First-principles data

HfZrSnSe<sub>6</sub> (P3m1)
functional: PBE+D3(BJ)
volume: 24.8 Å^3/atom

GaBNP (P3m1)
functional: PBE+D3(BJ)
calculated electronic band gap: 0.00 eV

Hf<sub>2</sub>TiSnS<sub>8</sub> (Cm), +3% biaxial strain in the (100) plane
functional: PBE+D3(BJ)
remark: doubtful: the gap is so narrow that the bands may be inverted
electron band mass: 0.58 mₑ

Y<sub>2</sub>CdS<sub>4</sub> thiospinel, -0.5% biaxial strain in the (001) plane
functional: PBEsol
electron band mass: 0.22 mₑ

Rh<sub>2</sub>Co<sub>3</sub>Cu<sub>3</sub>Al<sub>8</sub> (Pmm2), +3.38% shear strain between [100] and [010]
functional: PBEsol
mean NN distance: 2.464 Å
shortest bond length from Co to its first coordination sphere: 2.421 Å
longest Co–neighbour distance in the first coordination sphere: 2.511 Å

Nb<sub>2</sub>CN (C2/m)
functional: PBE
volume: 11.1 Å^3/atom

barium monoferrite (BaFe<sub>2</sub>S<sub>4</sub>) (I4/m), +2% uniaxial strain along [100]
functional: CHGNet 0.3.0 (machine-learned potential)
strain-induced change in total energy: 0.117 meV/atom
σ (uniaxial, tension positive): 0.098 GPa

ordered SrHf<sub>0.5</sub>Ti<sub>0.5</sub>O<sub>3</sub> (I4/m)
functional: PBEsol
cell length a: 5.600 Å
unit-cell edge length c: 8.051 Å
ρ: 6.545 g/cm^3
mean NN distance: 2.096 Å
shortest bond length from Sr to its first coordination sphere: 2.589 Å
longest Sr–neighbour distance in the first coordination sphere: 3.081 Å

Hf<sub>2</sub>Zr<sub>3</sub>CN<sub>4</sub> (I4mm), -1% uniaxial strain along [110]
functional: PET-OMat-S (machine-learned potential)
volume: 12.1 Å^3/atom

platinum diarsenide (C2/c)
functional: LDA
shear modulus (VRH average): 54.98 GPa
Hill Young's modulus E<sub>H</sub>: 141.5 GPa
polycrystalline Poisson's ratio ν (Hill average): 0.287
longitudinal sound velocity v<sub>l</sub> (polycrystalline): 4.304 km s⁻¹
polycrystalline shear wave velocity: 2.354 km s⁻¹

ScSi<sub>2</sub>NbO<sub>8</sub> (I-4m2)
functional: HSE06
calculated direct band gap: 4.599 eV

IrCoNiSi6 (I4mm), +3% biaxial strain in the (001) plane
functional: AM05
DOS within ~0.2 eV of E<sub>F</sub>: 0.289 states/eV per atom

PbZnSSe (P3m1), +1.5% uniaxial strain along [0001]
functional: r²SCAN+rVV10
calculated direct band gap: 0.988 eV

CuCoOS (Cm)
functional: PET-OMat-S (machine-learned potential)
Debye temperature derived from elastic moduli: 320.7 K

Al<sub>3</sub>B<sub>5</sub>N<sub>4</sub>As<sub>4</sub> (Cm)
functional: PBE
average first-shell bond length around the As site: 2.504 Å

ordered NaTa<sub>0.5</sub>Nb<sub>0.5</sub>O<sub>3</sub> (R3), +2% biaxial strain in the (0001) plane
functional: HSE06@PBE
calculated direct band gap: 6.127 eV